Simulation summary

OFR2 gives Hf₃Zr₂S₈Te₂ in P3̄m1 a near-Fermi-level density of states (DOS, window half-width ≈ 0.4 eV) of 0.243 states/eV per atom. LDA gives V_Ni (q = 0) in IrRhNiAl₃ in P3m1 (36-atom cell) a near-Fermi-level density of states (DOS, window half-width ≈ 0.4 eV) of 0.442 states/eV per atom.